| compound | system | method | remark | result |
|---|---|---|---|---|
| thermal atomic layer deposition of Al3Ti on the aluminum-terminated (110) surface of Al3Ti from Ti(N(CH3)2)4 followed by AlH(CH3)2 | doses: 10 Pa for 2 s then 100 Pa for 10 s, with 5 s purges | a mean-field microkinetic model on r2SCAN+rVV10//rev-vdW-DF2 (worse than guessing on published processes) | this model missed its lab check; the model has no sink for the precursor's carbon, so any that stays limits growth; saturation is unsure, as dense layers rebuild the surface; the cycles deposit an excess of the co-reactant's metal, with solid AlN favoured; the co-reactant alone keeps depositing its own metal | net Al deposition per ALD cycle at 300 °C 21000 atoms/nm²; net Ti deposition per ALD cycle at 300 °C 0.018 atoms/nm²; net Al deposition per ALD cycle at 400 °C 440000 atoms/nm²; net Ti deposition per ALD cycle at 400 °C 0.0097 atoms/nm² |
| thermal ALD of RuAl on Al-terminated RuAl(100) from Ru(C6H6)(chd), then Al(CH3CH(CH2)CH3)3 | doses: 10 Pa for 2 s then 100 Pa for 10 s, with 5 s purges, chd: 1,3-cyclohexadiene | a mean-field microkinetic model on r2SCAN+rVV10//rev-vdW-DF2 (worse than guessing on published processes) | this model missed its lab check; growth from the precursor alone may be false; the model has no sink for the precursor's carbon, so any that stays limits growth; the cycles deposit an excess of the co-reactant's metal; the co-reactant alone keeps depositing its own metal | net Al deposition per ALD cycle at 100 °C 3.4 atoms/nm²; net Ru deposition per ALD cycle at 100 °C 0.00 atoms/nm²; net Al deposition per ALD cycle at 200 °C 1800 atoms/nm²; net Ru deposition per ALD cycle at 200 °C 0.00 atoms/nm²; net Al deposition per ALD cycle at 300 °C 150000 atoms/nm²; net Ru deposition per ALD cycle at 300 °C 0.00 atoms/nm² |
| thermal ALD of CoAl on Al/Co-terminated CoAl(110) from Co(acac)2, then Al(CH3CH(CH2)CH3)3 | doses: 10 Pa for 2 s then 100 Pa for 10 s, with 5 s purges, acac: acetylacetonate | a mean-field microkinetic model on optB88-vdW//rev-vdW-DF2 (worse than guessing on published processes) | this model missed its lab check; the model has no sink for the precursor's carbon, so any that stays limits growth; no growth of CoAl, with solid Al2O3 favoured; that may be false, as this functional puts deposition too far uphill | net Al deposition per ALD cycle at 200 °C 0.00 atoms/nm²; net Co deposition per ALD cycle at 200 °C 0.00 atoms/nm²; net Al deposition per ALD cycle at 300 °C 0.00 atoms/nm²; net Co deposition per ALD cycle at 300 °C 0.00 atoms/nm²; net Al deposition per ALD cycle at 400 °C 0.00 atoms/nm²; net Co deposition per ALD cycle at 400 °C 0.00 atoms/nm² |
| thermal ALD of Al3Sc on Al/Sc-terminated Al3Sc(111) using ScBr3, Al(CH3)2Cl and H2 in sequence | doses: 10 Pa for 2 s then 100 Pa for 10 s then 100 Pa for 10 s, with 5 s purges | a mean-field microkinetic model on optB88-vdW//rev-vdW-DF2 (worse than guessing on published processes) | this model missed its lab check; saturation is unsure, as dense layers rebuild the surface; no growth of Al3Sc, with solid Al4C3 favoured; that may be false, as this functional puts deposition too far uphill; not yet steady | net Al deposition per ALD cycle at 100 °C 0.00 atoms/nm²; net Sc deposition per ALD cycle at 100 °C 0.00 atoms/nm² |